First-principles data

1. hydroxylated ZrO₂(1̄11) in the monoclinic phase, with 4.5 bridging OH/nm², reaction O-H* + Ru(dmbd)(CO)3 → O-Ru(CO)3(dmbd·H)* (Ru(dmbd)(CO)3 = tricarbonyl(2,3-dimethylbutadiene)ruthenium), 1.33 nm² slab cell, gas phase at 10 Pa: transition-state theory on ωB97M-V//r2SCAN+rVV10 (remark: r2SCAN+rVV10 missed its lab check on sticking probabilities; a higher saddle may lie on the way; a lower path may exist; the product can fall back, so it assumes a further step that takes 1 s; with estimated vibrations) log10 of the net rate per site in s⁻¹, ignoring competing reactions (150 °C) -12.7, log10 of the net rate per site in s⁻¹, ignoring competing reactions (250 °C) -13.2, log10 of the net rate per site in s⁻¹, ignoring competing reactions (350 °C) -13.7, log10 of the net rate per site in s⁻¹, ignoring competing reactions (450 °C) -14.0